Compound  Symmetry  Case  Method  Remark  Result
amorphous oxide of Ga and Zn in the atomic ratio 2:1  -  Ga atom (bonded to 5 O; 3.35 Å from the defect) at interstitial H (charge -1; as a hydroxyl; nearest metals Ga at 2.4 Å, Zn at 2.4 Å, Zn at 2.5 Å, Ga at 3.0 Å and Ga at 3.4 Å)  LAK on r2SCAN geometries  such values missed their lab check; a learned potential made the glass; metals trap two of the electrons; includes a lasting rearrangement of the glass; the sign means little, as η is near 1  ⁷¹Ga NMR quadrupolar coupling parameter C_Q 20.4 MHz
the gas-phase insertion SiH(CH3)3 + SiCl2 → CH3Si(CH3)2SiHCl2  -  -  ωB97X-D3(BJ)  -  ΔS_rxn at 298 K and 1 bar -159.2 J/(mol K); zero-point energy correction to the reaction enthalpy 6.4 kJ/mol
dangling bond on Si back-bonded to one Ge, one O and one Si near the interface between SiO2 and Si0.5Ge0.5(001) strained to the Si lattice  -  0.7 Å into the Si0.5Ge0.5 from interface 2, total charge -1, reaction: Si-H + H in a bond of the channel → bare Si + H2  DFT (r2SCAN)  one path at one site in one model; the bonds that change differ from those named; the same calculation in HSE06 missed its lab check  energy of the initial state relative to the neutral dangling bond alone, H2 in the gas and an electron at the conduction edge of Si0.5Ge0.5 -0.30 eV; energy of the transition state relative to the neutral dangling bond alone, H2 in the gas and an electron at the conduction edge of Si0.5Ge0.5 0.83 eV
Al3InAs4  P-43m  Bi_As, ordered alloy  DFT (r2SCAN)  -  unpaired electron number in the q = +1 state 1; unpaired electron number in the q = 0 state 0.0; on-site magnetic moment of Bi in the +1 charge state, integrated over the PAW sphere 0.30 Bohr magnetons
hexagonal La2O3  P-3m1  Mn_La, charge 0, spin 2, about C1 symmetry, nucleus: La with 7 O at 2.35 to 2.73 Å, 3.38 Å from the atom with the most spin, mean of 2 alike  DD-PBE0 on HSE06 geometries  hardly checked against measurements for such a metal; the isotropic part lacks core polarization  ¹³⁹La isotropic hyperfine coupling constant 4.19 MHz; anisotropic ¹³⁹La hyperfine coupling constant b (A∥ = a + 2b) 0.53 MHz
the reaction CCHCHCHC* → CHCHC* + CHC* on Sc/Si-terminated ScSi(010) (axes c < a < b)  -  -  optB88-vdW//rev-vdW-DF2  not checked against measurements  ΔE_r (each adsorbed species calculated separately) 0.50 eV
wurtzite GaN  P6_3mc  Nb_Ga, lowest-energy configuration for each charge state  hybrid DFT (HSE06)  not checked against measurements  donor level (+1/0) above E_v 3.04 eV; pressure coefficient of ε(+1/0) − E_V 5 meV/GPa; rate of change with pressure of E_C − E_T for the (+1/0) level 33 meV/GPa
As2Se3 with an amorphous structure  -  one NH3 molecule, saddle-point configuration at one amorphous cell's bottleneck, nearest atom 2.41 Å from the bottleneck center in the gas-free matrix, minimum penetrant–matrix distance H–Se 2.35 Å  r2SCAN+rVV10  a learned potential made the glass; a lower path may be missing  total Bader charge of the molecule 0.04 e; greatest distance between bonded atoms of the molecule 1.024 angstrom; largest single-atom displacement of the glass network 0.68 angstrom; glass-network distortion energy ΔE_dist 0.61 eV
4H-SiC:Mg (P63mc, [Mg] = 3.0×10²¹ cm⁻³, 6.25% of C sites)  -  periodic array of neutral dopants, site beside 4 Si (quasi-cubic), at the undoped r2SCAN lattice, site symmetry 1, no spin-orbit coupling  HSE06 on r2SCAN geometries  not checked against measurements; the structure may be peculiar to so small a cell; another form is close in energy, and other methods may prefer it; the conduction band edge is ill-defined  shift with doping of the lowest-lying state of the split conduction band minimum (CBM) -0.797 eV; Bloch spectral weight of the lowest-lying level of the split CB edge 8 %; shift of the second-lowest split CBM level upon doping -0.157 eV; spectral weight of the second-lowest sublevel of the split CBM 23 %; doping-induced shift of the third-lowest CBM sublevel -0.071 eV; spectral weight of the third-lowest CBM-derived level 13 %
post-reactive complex for MoO2(C2H5)Cl + Zn(C2H5)2 → MoO2(C2H5)2 + Zn(C2H5)Cl (ligand exchange, gas phase)  -  2S+1 = 1  PBE0-D3(BJ)//ωB97X-D3(BJ) (ωB97X-V for some structures)  not checked against measurements  298 K enthalpy referenced to the isolated reactants -103.0 kJ/mol
Al(C2H5)3 adsorbed on Al-terminated Al3Ti(110) precovered with 12.9 F per nm²  -  1.4 nm² cell  rev-vdW-DF2  this method missed its lab check on clean surfaces; the surface itself rearranges; the search may have missed a lower arrangement of the layer; may include a further rebuilding of the surface  energy of adsorption (negative = exothermic) -1.11 eV
CH2C(ads) on Ti5Si3(0001) with Si/Ti termination  -  -  rev-vdW-DF2  the program warned about an electronic state; an adsorbed atom has sunk below the surface  C–H bond distance in the adsorbate 1.13 angstrom
amorphous oxide of In and Zn in the atomic ratio 1:1  -  O atom (bonded to 2 In and 2 Zn at 1.88 to 2.23 Å), defect-free quenched configuration #6  LAK on r2SCAN geometries  such values missed their lab check; a learned potential made the glass  electric quadrupole coupling constant C_Q of the O-17 nucleus -1.16 MHz
zircon (ZrSiO4)  -  Rh_Zr  DD-RSH-CAM  -  full width at half maximum of the emission band at 300 K for electron capture at charge 0 0.70 eV
amorphous multicomponent oxide with In, Ga and Zn cations in a mole ratio of 2:1:1  -  O atom (neighbours Zn at 1.90 Å (which has 3 O), In at 2.11 Å (6 O), In at 2.16 Å (3 O); 2.75 Å from the defect) at an O vacancy with one H 2.3 Å away (charge -1; as H on metal; the missing O was bonded to 1 In, 1 Ga and 1 Zn; the metals nearest to the vacant site are Ga at 1.6 Å, In at 1.8 Å, Zn at 2.6 Å, Zn at 2.9 Å and Ga at 3.4 Å)  DFT (r2SCAN)  not checked against measurements; a learned potential made the glass; metals trap two of the electrons, and in HSE06 such forms are almost never as stable as charge +1; without the cell's charged background, about 0.2 eV higher per unit of positive charge; with the core hole its sign may differ  initial-state ΔBE(O 1s) vs. the O mean in the defect-free film -0.67 eV; O 1s BE shift (initial state only, same atom, defective minus pristine) -0.56 eV
diamond-cubic Ge  -  Te_Ge, charge state q = 0  HSE06 (partly with r2SCAN force constants) + T-matrix  not checked against measurements; from a small supercell, whose images affect the defect strongly; the force constants are rough  frequency of the lowest phonon-scattering resonance, sharp or broad, determined from scattering phase shifts 5.0 THz
HfO2 with an interfacial layer of SiO2 on Si0.5Ge0.5(001) strained to match silicon  -  O atom (bonded to 3 Hf at 2.08 to 2.16 Å; 4.3 Å into the amorphous HfO2 from the SiO2/HfO2 interface nearest the channel's upper face) in a stack  hybrid DFT (HSE06)  one small model of the interface; the alloy is an ordered stand-in  IAO-derived net atomic charge q(O) in the ground state -0.79 e
Ge vacancy near the interface of HfO2/SiO2 on Si0.75Ge0.25(001) pseudomorphically strained to Si  -  1.7 Å deep in Si0.75Ge0.25 at the lower interface 4, Si0.75Ge0.25(001)/SiO2, 4 Si neighbours  hybrid DFT (HSE06)  one site in one model; one charge is only metastable; the defect moves or rebonds away from this site; its rebonding leaves an atom further out short of a bond; not converged with the cell's size; this method missed its lab check  position of the vertical +2 → +1 level above the top of the valence band of Si0.75Ge0.25 -0.10 eV; Franck-Condon shift in the final state of the +2 → +1 charge transition 0.14 eV; total mass-weighted displacement, +2/+1 2.8 amu^½ Å
amorphous In-Ga-Zn oxide (In:Ga:Zn = 3:1:1)  -  In atom (bonded to 6 O; 2.57 Å from the defect) at interstitial H (charge -1; as a hydroxyl; nearest metals Zn at 2.5 Å, In at 2.6 Å, In at 2.6 Å, Ga at 2.6 Å and In at 2.9 Å)  DFT (r2SCAN)  not checked against measurements; a learned potential made the glass; metals trap two of the electrons, and in HSE06 such forms are almost never as stable as charge +1; includes a lasting rearrangement of the glass; without the cell's charged background, about 0.2 eV higher per unit of positive charge; with the core hole its sign may differ  initial-state ΔBE(In 1s) vs. the In mean in the defect-free film -0.47 eV; In 1s BE shift (initial state only, same atom, defective minus pristine) -0.17 eV
reaction of adsorbed 1,5-cyclooctadiene with adsorbed O to give cyclo[CCH2CH2CHCHCH2CH2CH]* and OH* on Ir(100)  -  cod: 1,5-cyclooctadiene  harmonic transition-state theory on r2SCAN+rVV10//rev-vdW-DF2  the same calculation in rev-vdW-DF2 missed its lab check on barriers  log10(k_f/s⁻¹) at 200 °C, per site at unit coverages 5.9; log10(k_f/s⁻¹) at 300 °C, per site at unit coverages 7.1; log10(k_f/s⁻¹) at 400 °C, per site at unit coverages 8.0; log10 k_b (s⁻¹ per site, unit coverages) at 300 °C 3.1
monoclinic HfO2  -  In_Hf–N_O complex, charge +1, spin 1/2, on the O site with 3 Hf at a mean 2.08 Å, about C1 symmetry, nucleus: O with 3 Hf at 2.07 to 2.16 Å, 2.59 Å from the atom with the most spin  DD-PBE0 on HSE06 geometries  -  ¹⁷O isotropic hyperfine coupling constant -6.38 MHz; ¹⁷O anisotropic HFCC A_aniso (A∥ = A_iso + 2A_aniso) -5.63 MHz; quadrupolar coupling constant χ of oxygen-17 0.78 MHz; net unpaired spin inside the atomic Voronoi polyhedron 0.034 electrons
Si0.5Ge0.5(100)-(2×1), with one H on each dimer atom  -  etch step (*Ge)(*Si)GeF2 + HF(g) + H2O(g) → (*Si)GeF3 + *GeH + H2O(g) (HF breaking the Ge-Ge back bond, with H2O as the proton's relay; once the site has reacted with 1 HF), at the Ge that starts bonded to F at 1.75, F at 1.77, Si at 2.39 and Ge at 2.42 Å, whose 2.42 Å bond breaks, 1.22 nm² cell  r2SCAN+rVV10  one random arrangement of the alloy  change in zero-point energy from the adsorbed reactant to the transition state -0.10 eV; transition-state ZPVE relative to that of the separated reactants 0.07 eV; ΔZPE for co-adsorption of both molecules prior to reaction 0.18 eV; ΔZPE of reaction (isolated reactants to isolated products) 0.01 eV
amorphous oxide of In and Ga in the atomic ratio 2:1  -  In atom (with a share of the trapped electrons; neighbours O at 2.10, 2.24 and 2.28 Å; nearest metal Ga at 2.63 Å; 2.55 Å from the defect) at interstitial H (charge -1; as a hydroxyl; nearest metals In at 2.6 Å, In at 2.6 Å, In at 2.6 Å, Ga at 2.8 Å and In at 2.9 Å)  r2SCAN ΔSCF  not checked against measurements; a learned potential made the glass; it may ionize in a larger cell; metals trap two of the electrons, and in HSE06 such forms are almost never as stable as charge +1; without the cell's charged background, about 0.2 eV higher per unit of positive charge  XPS chemical shift ΔE_b of the In 3d level relative to its mean in the defect-free film -0.25 eV
gaseous Zr(OiPr)2  -  name: diisopropoxozirconium  G0W0@ωB97X-D3(BJ)//ωB97X-D3(BJ)  not checked against measurements; a ground state's spin is unsure; spin-contaminated  ionisation energy of occupied level 7, counted from the highest, degenerate levels grouped 13.8 eV; ionisation energy of occupied level 8, counted from the highest, degenerate levels grouped 14.0 eV; ionisation energy of occupied level 9, counted from the highest, degenerate levels grouped 14.9 eV; ionisation energy of occupied level 10, counted from the highest, degenerate levels grouped 15.4 eV; ionisation energy of occupied level 11, counted from the highest, degenerate levels grouped 15.6 eV; ionisation energy of occupied level 12, counted from the highest, degenerate levels grouped 16.3 eV
gaseous MgEt(OH)  -  name: ethyl(hydroxo)magnesium  binary-encounter-Bethe (BEB) theory on Hartree-Fock orbitals with an ωB97M-V threshold  this method missed its lab check  maximum total ionisation cross section by electron impact 10.4 Å²
amorphous InGaZnO4 with 6.9 OH per nm²  -  band of the C-C stretch of CH3 bonded to C (mixed with the rock of CH3 bonded to C; antisymmetric N-C stretch of CH2 bonded to C and N; the higher in wavenumber of 2 such; one mode per cell) at the reacting site before the step O-SiH2(NEt2)* + H2O → O-SiH2(OH)* + HNEt2 (earlier: SiH2(NEt2)2 binds at O-H and loses NEt2 as HNEt2), 1.2 nm² cell  rev-vdW-DF2  one small patch, and a learned potential made the glass  average bond length for the stretching mode 1.526 angstrom
cubic diamond (C)  -  Be_C–O_C complex, spin-1/2 center with charge +1, near-Cs symmetry  PBEsol on HSE06 geometries  -  total beryllium spin population 0.10 electrons; total carbon spin population 0.90 electrons; total oxygen spin population 0.01 electrons
rhombohedral perovskite AlLaO3  -  N_O–Si_Al complex, charge +4, C1 symmetry, local vibrational mode: the 2nd highest of 5 found about its light atoms  DFT (r2SCAN)  -  KE(defect Si)/KE(mode) 0.37; highest single-atom kinetic energy fraction of the mode among 3 O neighbors at 1.60 Å from the defect Si atom 0.26; mode kinetic energy fraction on O at 1.60 Å from the defect Si atom (2nd highest value among 3 such neighbors) 0.24; KE(O)/KE(mode) for O at 1.60 Å from defect Si (3rd highest ratio of 3 such atoms) 0.10; tilt of the defect Si atom's oscillation direction away from the c-axis 75 deg
fluorine-assisted abstraction Si2H6* + F* → SiH3SiH2* + HF* on Rh(111) precovered with 9.9 F per nm²  -  in-plane cell area 1.01 nm²  optB88-vdW//rev-vdW-DF2  not checked against measurements; it may split as it lands; an adsorbed state may be short-lived  ΔE_r (each adsorbed species calculated separately) -1.88 eV
the reaction Al(C2H5)(Cp)* → Al(Cp)* + C2H5* on Al-terminated Ni2Al3(10-11)  -  -  harmonic transition-state theory on optB88-vdW//rev-vdW-DF2  the same calculation in rev-vdW-DF2 missed its lab check on barriers; the barrier may be far too high, as the path may not begin at the reactant's lowest pose  log10 k_b (s⁻¹ per site, unit coverages) at 300 °C 4.7
MgZnSe2  P-4m2  Rh on Zn's site, an ordered alloy, with the pure elements as reservoirs  r2SCAN+rVV10 with HSE06 band edges  not checked against measurements  formation energy for E_F in the middle of the band gap 2.62 eV; most stable charge state with the Fermi level at midgap 0.00 e
splitting of surface-bound SiH3N(CH3)2 into surface-bound SiH2N(CH3)2 and H on the Co/Si-terminated (100) face of CoSi already carrying 4.3 PF3 adsorbates per square nanometer  -  in-plane cell area 1.17 nm²  rev-vdW-DF2  -  stretched Si-H bond length in the TS geometry (bond breaking) 2.00 angstrom; ν‡ (magnitude of the imaginary frequency, fixed slab) 80 cm-1; net Bader charge of the adsorbate at the transition state -0.01 e; ZPVE correction to the forward barrier height -0.05 eV